First-principles data

- amorphous SiO2 with 4.1 OH per nm², reaction [C4H10O2Si]H* + Ru(EtCp)2 → [C4H10O2Si]Ru(EtCp)* + EtCpH (Ru(EtCp)2 = bis(ethylcyclopentadienyl)ruthenium) at a full inhibitor layer of butyltrihydroxysilane (bound by Si(nBu)(OH)3 + H* → SiC4H11O2* + H2O; 2.8 per nm²), less one molecule per cell,, 1.45 nm² cell, gas at 10 Pa: transition-state theory on HSE06-D3(BJ)//r2SCAN+rVV10 (remark: not checked against measurements; an unconfirmed saddle; one patch of a glass that a learned potential made; the separated products may be too high; the slab has a lower form; with estimated vibrations) log10 of the net rate per site in s⁻¹, ignoring competing reactions (150 °C) -18.9, log10 of the net rate per site in s⁻¹, ignoring competing reactions (250 °C) -15.9
- W(110) (clean surface), reaction [C6H5N]H* + Y(MeCp)3 → [C6H5N]Y(MeCp)2* + MeCpH (Y(MeCp)3 = tris(methylcyclopentadienyl)yttrium) at a full inhibitor layer of aniline (bound by aniline → C6H6N* + ½ H2; 2.7 per nm²), 1.48 nm² surface unit cell, gas-phase pressure of 10 Pa: transition-state theory on rev-vdW-DF2//r2SCAN+rVV10 (remark: not checked against measurements; with estimated vibrations) log10 of the net rate per site in s⁻¹, ignoring competing reactions (150 °C) -12.4, log10 of the net rate per site in s⁻¹, ignoring competing reactions (250 °C) -10.6, log10 of the net rate per site in s⁻¹, ignoring competing reactions (350 °C) -9.3
- Si(100)-(2×1) surface with one NH2 and one H per dimer and all NH2 groups aligned on one side of the row, reaction N-H* + Hf(MeCp)2Me(OMe) → N-Hf(MeCp)2(OMe)* + CH4 (Hf(MeCp)2Me(OMe) = methoxo(methyl)bis(methylcyclopentadienyl)hafnium), 1.18 nm² surface unit cell, gas-phase pressure of 10 Pa: transition-state theory on r2SCAN+rVV10 (remark: this method missed its lab check on sticking probabilities; crowded by its periodic images) log10 of the net rate per site in s⁻¹, ignoring competing reactions (150 °C) -7.4, log10 of the net rate per site in s⁻¹, ignoring competing reactions (250 °C) -6.8, log10 of the net rate per site in s⁻¹, ignoring competing reactions (350 °C) -6.3, log10 of the net rate per site in s⁻¹, ignoring competing reactions (450 °C) -6.0
- bare TiN(100) surface, reaction [C6H4N3]* + Mo(CO)6 → [C6H4N3]Mo(CO)5* + CO at a full inhibitor layer of benzotriazole (bound by benzotriazole → C6H4N3* + ½ H2; 5.0 per nm²), less one molecule per cell,, 1.78 nm² surface unit cell, gas-phase pressure of 10 Pa: transition-state theory on optB88-vdW//r2SCAN+rVV10 (remark: not checked against measurements; from a constrained structure, not a true saddle; the final products' energy is unknown; with estimated vibrations) log10 of the net rate per site in s⁻¹, ignoring competing reactions (150 °C) -49.2, log10 of the net rate per site in s⁻¹, ignoring competing reactions (250 °C) -40.1, log10 of the net rate per site in s⁻¹, ignoring competing reactions (350 °C) -34.0
- clean CoSi2(111) terminated by a Si-Co-Si trilayer, reaction Mo(CO)6 → Mo(CO)5* + CO*, 1.10 nm² surface unit cell, gas-phase pressure of 10 Pa: transition-state theory on r2SCAN+rVV10 (remark: this method missed its lab check on sticking probabilities; a higher saddle may lie on the way; a lower, reacted state exists; includes a rearrangement of the surface; other bonds change too; the adsorbed molecule has a nearly broken bond; the product can fall back, so it assumes a further step that takes 1 s) log10 of the net rate per site in s⁻¹, ignoring competing reactions (150 °C) 4.2, log10 of the net rate per site in s⁻¹, ignoring competing reactions (250 °C) 1.7, log10 of the net rate per site in s⁻¹, ignoring competing reactions (350 °C) -1.2, log10 of the net rate per site in s⁻¹, ignoring competing reactions (450 °C) -3.2
- a-Al2O3 slab with 7.2 surface OH per nm², reaction O-[C3H9Si]* + WOCl4 → O-WOCl3* + [C3H9Si]Cl at a full inhibitor layer of (dimethylamino)trimethylsilane (bound by SiMe3(NMe2) + H* → SiC3H9* + C2H7N; 2.7 per nm²), less one molecule per cell,, 1.11 nm² surface unit cell, gas-phase pressure of 10 Pa: transition-state theory on HSE06-D3(BJ)//r2SCAN+rVV10 (remark: not checked against measurements; one patch of a glass that a learned potential made; the slab has a lower form; with estimated vibrations) log10 of the net rate per site in s⁻¹, ignoring competing reactions (250 °C) -1.1, log10 of the net rate per site in s⁻¹, ignoring competing reactions (400 °C) -0.1, log10 of the net rate per site in s⁻¹, ignoring competing reactions (550 °C) -0.2
- bare Cu(111), reaction [C2H3O2]* + Hf(OiPr)4 → OiPr* + [C2H3O2]Hf(OiPr)3* (Hf(OiPr)4 = tetraisopropoxohafnium) at a full inhibitor layer of acetic acid (bound by AcOH → C2H3O2* + ½ H2; 6.7 per nm²), 1.48 nm² cell, gas at 10 Pa: transition-state theory on rev-vdW-DF2//r2SCAN+rVV10 (remark: not checked against measurements; a lower path may exist; a product has no bond to the surface, and might desorb; with estimated vibrations) log10 of the net rate per site in s⁻¹, ignoring competing reactions (150 °C) -32.1, log10 of the net rate per site in s⁻¹, ignoring competing reactions (250 °C) -26.8, log10 of the net rate per site in s⁻¹, ignoring competing reactions (350 °C) -23.1
- a-TiO2 slab with 4.1 surface OH per nm², reaction O-[C5H13O2Si]* + HfCl4 → O-HfCl3* + [C5H13O2Si]Cl* at a full inhibitor layer of trimethoxy(propyl)silane (bound by Si(nPr)(OMe)3 + H* → SiC5H13O2* + CH4O; 2.0 per nm²), 1.46 nm² surface unit cell, gas-phase pressure of 10 Pa: transition-state theory on optB88-vdW//r2SCAN+rVV10 (remark: not checked against measurements; from a constrained structure, not a true saddle; one patch of a glass that a learned potential made; the product can fall back, so it assumes a further step that takes 1 s; the top may be a constrained point on the way into the layer; with estimated vibrations) log10 of the net rate per site in s⁻¹, ignoring competing reactions (250 °C) -7.2, log10 of the net rate per site in s⁻¹, ignoring competing reactions (350 °C) -7.9
- Ru(0001) (clean surface), reaction [C5H14NSi]* + Ru(acac)3 → acac* + [C5H14NSi]Ru(acac)2* (Ru(acac)3 = tris(acetylacetonato)ruthenium) at a full inhibitor layer of (dimethylamino)trimethylsilane (bound by SiMe3(NMe2) → SiC5H14N* + ½ H2; 1.9 per nm²), 1.57 nm² surface unit cell, gas-phase pressure of 10 Pa: transition-state theory on optB88-vdW//r2SCAN+rVV10 (remark: not checked against measurements; from a constrained structure, not a true saddle; the final products' energy is unknown; with estimated vibrations) log10 of the net rate per site in s⁻¹, ignoring competing reactions (150 °C) -36.9, log10 of the net rate per site in s⁻¹, ignoring competing reactions (250 °C) -31.2, log10 of the net rate per site in s⁻¹, ignoring competing reactions (350 °C) -27.4
- a-HfO2 slab with 6.7 surface OH per nm², reaction HfCl4 → HfCl3* + Cl* at a full inhibitor layer of butyl(dimethylamino)dimethylsilane (bound by SiMe2(nBu)(NMe2) + H* → SiC6H15* + C2H7N; 2.5 per nm²), 1.19 nm² surface unit cell, gas-phase pressure of 10 Pa: transition-state theory on HSE06-D3(BJ)//r2SCAN+rVV10 (remark: not checked against measurements; from a constrained structure, not a true saddle; in the adsorbed product the ligand only bridges to the surface; one patch of a glass that a learned potential made; other bonds change too; the top may be a constrained point on the way into the layer; the top of the way in, as none of the reaction's own was located; with estimated vibrations) log10 of the net rate per site in s⁻¹, ignoring competing reactions (150 °C) -8.6, log10 of the net rate per site in s⁻¹, ignoring competing reactions (250 °C) -7.3, log10 of the net rate per site in s⁻¹, ignoring competing reactions (350 °C) -6.4
- amorphous MoO3 with 4.1 OH per nm² (a model of molybdenum's native oxide), reaction O-H* + Ru(PhEt)(Et-chd) → O-Ru(Et-chd)(PhEt·H)* (Ru(PhEt)(Et-chd) = (1-ethyl-1,4-cyclohexadiene)(ethylbenzene)ruthenium), 1.46 nm² cell, gas at 10 Pa: transition-state theory on rev-vdW-DF2//r2SCAN+rVV10 (remark: this method missed its lab check on sticking probabilities; a higher saddle may lie on the way; a lower path may exist; one patch of a glass that a learned potential made; the product can fall back, so it assumes a further step that takes 1 s; with estimated vibrations) log10 of the net rate per site in s⁻¹, ignoring competing reactions (150 °C) -11.2, log10 of the net rate per site in s⁻¹, ignoring competing reactions (250 °C) -9.2, log10 of the net rate per site in s⁻¹, ignoring competing reactions (350 °C) -9.3, log10 of the net rate per site in s⁻¹, ignoring competing reactions (450 °C) -10.1
- non-crystalline Si3N4 with 4.3 surface NH2 and 4.3 surface NH per square nanometer, reaction [C9H21NO3Si]H* + Ru(EtCp)2 → [C9H21NO3Si]Ru(EtCp)* + EtCpH (Ru(EtCp)2 = bis(ethylcyclopentadienyl)ruthenium) at a full inhibitor layer of (3-aminopropyl)triethoxysilane (bound by APTES → SiC9H22NO3* + H*; 1.7 per nm²), less one molecule per cell,, 1.16 nm² surface unit cell, gas-phase pressure of 10 Pa: transition-state theory on optB88-vdW//r2SCAN+rVV10 (remark: not checked against measurements; its edge-sharing tetrahedra may be unusually reactive; one patch of a glass that a learned potential made; the slab has a lower form; with estimated vibrations) log10 of the net rate per site in s⁻¹, ignoring competing reactions (150 °C) -24.2, log10 of the net rate per site in s⁻¹, ignoring competing reactions (250 °C) -17.7, log10 of the net rate per site in s⁻¹, ignoring competing reactions (350 °C) -14.9
- amorphous WO3 with 4.1 OH per nm² (a model of tungsten's native oxide), carrying the product of O-H* + Ru(EtCp)(NC4H4) → O-Ru(EtCp)* + pyrrole, reaction Ru(EtCp)* + H2 → RuH(EtCp)* + H* (with that H on an atom that held the fragment), 1.46 nm² cell, gas at 10 Pa: transition-state theory on r2SCAN+rVV10 (remark: not checked against measurements; includes a rearrangement of the surface; one patch of a glass that a learned potential made; the product can fall back, so it assumes a further step that takes 1 s; the reference surface relaxed to a lower form) log10 of the net rate per site in s⁻¹, ignoring competing reactions (150 °C) -15.9, log10 of the net rate per site in s⁻¹, ignoring competing reactions (250 °C) -14.8, log10 of the net rate per site in s⁻¹, ignoring competing reactions (350 °C) -14.1, log10 of the net rate per site in s⁻¹, ignoring competing reactions (450 °C) -13.6
- Co(0001) (clean surface), reaction CoCp(CO)2 → Co(C5H5)(CO)* + CO* (CoCp(CO)2 = dicarbonyl(cyclopentadienyl)cobalt), 0.84 nm² surface unit cell, gas-phase pressure of 10 Pa: transition-state theory on rev-vdW-DF2//r2SCAN+rVV10 (remark: this method missed its lab check on sticking probabilities; with estimated vibrations) log10 of the net rate per site in s⁻¹, ignoring competing reactions (150 °C) 3.7, log10 of the net rate per site in s⁻¹, ignoring competing reactions (250 °C) 3.2, log10 of the net rate per site in s⁻¹, ignoring competing reactions (350 °C) 2.8, log10 of the net rate per site in s⁻¹, ignoring competing reactions (450 °C) 2.5
- bare TiC(100) surface, reaction RuO4 → RuO2* + O* + O*, 1.21 nm² surface unit cell, gas-phase pressure of 10 Pa: transition-state theory on r2SCAN+rVV10 (remark: this method missed its lab check on sticking probabilities; a structure isn't fully relaxed; the path was followed in a higher electronic state) log10 of the net rate per site in s⁻¹, ignoring competing reactions (150 °C) -4.0, log10 of the net rate per site in s⁻¹, ignoring competing reactions (250 °C) -0.7, log10 of the net rate per site in s⁻¹, ignoring competing reactions (350 °C) 1.6, log10 of the net rate per site in s⁻¹, ignoring competing reactions (450 °C) 3.2
- hydroxylated hexagonal La2O3(0001), with 10.0 OH per nm², reaction Ru(tmm)(CO)3 → Ru(tmm)(CO)2* + CO (Ru(tmm)(CO)3 = tricarbonyl(trimethylenemethane)ruthenium) at a full inhibitor layer of aniline (bound by aniline + OH* → C6H6N* + H2O; 3.3 per nm²), less one molecule per cell,, 1.20 nm² cell, gas at 10 Pa: transition-state theory on optB88-vdW//r2SCAN+rVV10 (remark: not checked against measurements; the slab has a lower form; the surface has many forms, and lower ones may exist; with estimated vibrations) log10 of the net rate per site in s⁻¹, ignoring competing reactions (150 °C) -12.6, log10 of the net rate per site in s⁻¹, ignoring competing reactions (250 °C) -10.5, log10 of the net rate per site in s⁻¹, ignoring competing reactions (350 °C) -9.0
- hydroxylated rutile-type SnO2(110) with 4.7 μ1-OH and 4.7 μ2-OH per nm², reaction Mo(CO)6 → Mo(CO)5* + CO, 1.29 nm² surface unit cell, gas-phase pressure of 10 Pa: transition-state theory on r2SCAN+rVV10 (remark: this method missed its lab check on sticking probabilities; sensitive to the slab's thickness) log10 of the net rate per site in s⁻¹, ignoring competing reactions (150 °C) -9.9, log10 of the net rate per site in s⁻¹, ignoring competing reactions (250 °C) -8.0, log10 of the net rate per site in s⁻¹, ignoring competing reactions (350 °C) -6.6, log10 of the net rate per site in s⁻¹, ignoring competing reactions (450 °C) -5.6